Calculated properties

| compound | space group | theory | computed VBM–CBM gap [eV] |
|---|---|---|---|
| Y$_{3}$SiO | Pnma | r2SCAN meta-GGA | 0.0 |
| HfU$_{3}$N$_{4}$ | P2/c | r2SCAN meta-GGA | 0.0 |
| In$_{3}$Ag$_{2}$K | Cmcm | r2SCAN meta-GGA | 0.0 |
| G-phase Co$_{16}$Hf$_{6}$Ge$_{7}$ | - | r2SCAN meta-GGA | 0.0 |
| Ta$_{2}$TiN$_{4}$ | Cmcm | r2SCAN meta-GGA | 0.0 |
| Sc3BO6 | Cmc21 | DD-RSH-CAM | 7.1 |
| InYTe$_{3}$ | Ama2 | an optimally tuned hybrid with spin-orbit coupling | 1.6 |
| AgIn$_{8}$P$_{7}$F$_{48}$ | P1 | HSE06 hybrid DFT | 3.5 |